First-principles data

We ran r²SCAN with HSE06's shift on As₃₇Te₁₇Se₄₆ glass (remark: a learned potential made the glass; this method failed a lab check: Tauc gap, between like materials) and found that its calculated optical band gap E_g from the Tauc plot is 1.36 eV.
When (ZrO₂)₀.₉(TiO₂)₀.₁ glass is calculated with r²SCAN with HSE06's shift (remark: a learned potential made the glass), the calculated optical band gap E_g from the Tauc plot is 4.66 eV and the refractive index n at λ = 633 nm is 2.214.
We ran r²SCAN with HSE06's shift on 70.9In₂O₃·18.8WO₃·10.3SnO₂ glass (remark: a learned potential made the glass) and found that its calculated optical band gap E_g from the Tauc plot is 2.76 eV and its refractive index n at λ = 633 nm is 2.123.
When amorphous La56Zr33Sc11 oxide is calculated with r²SCAN with HSE06's shift (remark: a learned potential made the glass), the calculated optical band gap E_g from the Tauc plot is 5.14 eV and the refractive index n at λ = 633 nm is 2.090.
When 44.6SiO₂·20.5Y₂O₃·34.9HfO₂ glass is calculated with r²SCAN with HSE06's shift (remark: a learned potential made the glass), the calculated optical band gap E_g from the Tauc plot is 5.94 eV and the refractive index n at λ = 633 nm is 1.831.
When amorphous Si68Ca32 oxide is calculated with r²SCAN with HSE06's shift (remark: a learned potential made the glass), the calculated optical band gap E_g from the Tauc plot is 6.55 eV and the refractive index n at λ = 633 nm is 1.575.
We ran r²SCAN with HSE06's shift on Ge₂₇Te₅₆Se₁₇ glass (remark: a learned potential made the glass; this method failed a lab check: Tauc gap, between like materials) and found that its calculated optical band gap E_g from the Tauc plot is 0.721 eV.
When 73.4SiO₂·18.3Na₂O·8.3TiO₂ glass is calculated with r²SCAN with HSE06's shift (remark: a learned potential made the glass), the calculated optical band gap E_g from the Tauc plot is 4.75 eV and the refractive index n at λ = 633 nm is 1.541.
We ran r²SCAN with HSE06's shift on amorphous Si73B19Al8 oxide (remark: a learned potential made the glass) and found that its calculated optical band gap E_g from the Tauc plot is 7.80 eV and its refractive index n at λ = 633 nm is 1.475.
When B₀.₅₃Si₀.₄₇O₀.₆₉₄N₀.₆₉₄ glass is calculated with r²SCAN with HSE06's shift (remark: a learned potential made the glass), the calculated optical band gap E_g from the Tauc plot is 4.68 eV and the refractive index n at λ = 633 nm is 1.717.
When 28.2B₂O₃·53.8SiO₂·17.9ZrO₂ glass is calculated with r²SCAN with HSE06's shift (remark: a learned potential made the glass), the calculated optical band gap E_g from the Tauc plot is 6.26 eV and the refractive index n at λ = 633 nm is 1.578.
When Sb₄₀Te₁₅S₄₅ glass is calculated with r²SCAN with HSE06's shift (remark: a learned potential made the glass; this method failed a lab check: Tauc gap, between like materials), the calculated optical band gap E_g from the Tauc plot is 1.23 eV.
We ran r²SCAN with HSE06's shift on 67.1HfO₂·15.5Ta₂O₅·8.7Y₂O₃·8.7SiO₂ glass (remark: a learned potential made the glass) and found that its calculated optical band gap E_g from the Tauc plot is 4.95 eV and its refractive index n at λ = 633 nm is 2.051.
When amorphous Al74Si18Ba8 oxynitride with 34% N is calculated with r²SCAN with HSE06's shift (remark: a learned potential made the glass), the calculated optical band gap E_g from the Tauc plot is 4.75 eV and the refractive index n at λ = 633 nm is 1.792.
When amorphous Ge32Sn14S54 is calculated with r²SCAN with HSE06's shift (remark: a learned potential made the glass; this method failed a lab check: Tauc gap, between like materials), the calculated optical band gap E_g from the Tauc plot is 1.41 eV.